Simulation summary

Compound  Space group  System  Theory  Remark  Result  lab value
amorphous In-Zn oxide (In:Zn = 1:1)  -  O atom (of a hydroxyl; neighbours In at 2.09 Å (which has 5 O), Zn at 2.21 Å (5 O), In at 2.24 Å (6 O); H at 1.005 Å; 1.0 Å from the defect) at interstitial H (charge +1; as a hydroxyl; nearest metals In at 2.5 Å, In at 2.7 Å, In at 2.7 Å, Zn at 2.8 Å and Zn at 2.9 Å), 1 eV broadening, energy scale calibrated to ZnO's measured peak  r2SCAN with half a core hole  such values missed their lab check; a learned potential made the glass; includes a lasting rearrangement of the glass  onset energy of the oxygen K-edge NEXAFS spectrum at the 0.25 Mb level 533.06 eV; normalized first moment of the O K-edge XAS spectrum over 528–548 eV 539.92 eV; position of the 1st of 2 absorption peaks at the O K edge 536.6 eV; photon energy of O K-edge absorption peak 2 of 2 541.1 eV  -
dissociative electron ionisation of an isolated SiCl₂(NH₃) molecule into SiCl₂⁺, neutral NH₃ and 2 outgoing electrons  -  -  r2SCAN-D4//ωB97X-D3(BJ)  not checked against measurements  thermochemical reaction threshold ΔE(0 K) 10.24 eV  -
alpha-quartz SiO₂  P3₂21, No. 154  N_O-S_O pair, charge -1, atom: N with 2 Si at 1.61 to 1.63 Å, part of the defect  r2SCAN ΔSCF  such values missed their lab check  N 1s XPS chemical shift vs. N on the O site (q = -1) 0.18 eV; N 1s BE shift due to initial-state effects, relative to the N-on-O defect at q = -1 0.29 eV; final-state screening term in ΔEB(N 1s) relative to N_O(q = -1) -0.11 eV  -
W  Im-3m  free-standing 3.01 nm thick (100) film, 19 atomic layers, 300 K, current along [001], by projection on atomic spheres  r2SCAN  -  fraction of the ballistic conductance carried by layer 7 from the top 3.3 %; fraction of the ballistic conductance carried by layer 8 from the top 4.6 %; fraction of the ballistic conductance carried by layer 9 from the top 3.2 %; fraction of the ballistic conductance carried by layer 10 from the top 4.9 %  -
SiCl₃F(ads) → SiCl₂F(ads) + Cl(ads) on Si-terminated C54-phase TiSi₂(111)  -  -  optB88-vdW//rev-vdW-DF2  the same calculation in rev-vdW-DF2 missed its lab check  activation energy from the adsorbed reactant 0.76 eV; energy of the activated complex relative to the reactant in the gas phase 0.28 eV  -
an O vacancy in amorphous In-Ga-Zn oxide (In:Ga:Zn = 2:1:3)  -  162-atom sample no. 1  HSE06 (relaxed in HSE06)  a learned potential made the glass; not checked against measurements; corrected for the glass's own relaxation  minimax barrier for long-range diffusion starting at the lowest-energy site, charge state +2 1.74 eV  -
gaseous RhCl2(NH2)  -  name: amidodichlororhodium  CCSD(T)//ωB97X-D3(BJ)  not checked against measurements  vertical detachment energy (VDE) of the anion 3.37 eV  -
gas-phase dissociative electron attachment e⁻ + ZnMe(NCO) → Zn(NCO)⁻ + CH3  -  -  ωB97M-V//ωB97X-D3(BJ)  not checked against measurements  thermochemical reaction threshold ΔE(0 K) 1.10 eV  -
isolated oxygen atom adsorbed on the graphene basal plane  -  -  r2SCAN+rVV10  -  shortest adatom–C bond length at the saddle point of the hop with the lowest activation energy 1.40 Å; elevation above the unadsorbed surface's outermost atom at the activated state of the easiest hop 1.82 Å; atoms-in-molecules (AIM) charge at the saddle point of the minimum-barrier hop -0.90 e; size of the adatom's Hirshfeld spin moment at the activated state of the easiest hop 0.00 μB  -
NiAs-type BiNi  P6₃/mmc, No. 194  -  r2SCAN  -  lattice parameter along the a axis 4.1171 Å; lattice constant c 5.2414 Å  a = 4.07, c = 5.36 Å (NiAs type, composition may deviate from nominal)
pristine AlN(101̄0) after adsorption of 9.7 HCl/nm²  -  reaction HCl(g) → HCl(surface, split or whole), 0.93 nm² surface cell  RPBE//r2SCAN+rVV10  not checked against measurements; a rebuilt layer, which a real surface needn't reach  mean ΔE_rxn from zero up to this coverage -1.71 eV; interval-averaged reaction energy (coverage from 6.5/nm² to the current coverage) -0.10 eV  -
an extra H atom in amorphous TiSi  -  in one cell, at the most stable site, with nearby atoms Ti 1.86, Ti 1.89, Ti 1.92, Ti 1.93 Å away, without zero-point energy  PBEsol on rescaled r2SCAN geometries  not checked against measurements; a learned potential made the glass  solution energy E_sol at the lowest-energy site (per atom, referenced to H₂ gas) -0.65 eV  -